Simulation summary

PET-OMat-S (machine-learned potential) gives a tin-for-arsenic substitution (Sn$_{As}$) (next to 3 B and 1 Ga) in InGaBAs$_{3}$ (space group P3m1) (substituted fraction x = 1/12) a substitution energy E$_{sub}$ of -0.01 eV.
PBE gives CeB$_{2}$C$_{2}$ (space group P4/mbm) (remark: doubtful) a N(E) within ~0.4 eV of E$_{F}$ of 0.851 states/eV per atom and a spin polarisation of the electronic states near the Fermi level of 50.85 %.